{"formula": "Sn3S4", "sg": "R-3m, no. 166", "xc": "r²SCAN+rVV10", "total magnetic moment per atom [μB per atom]": 0.00}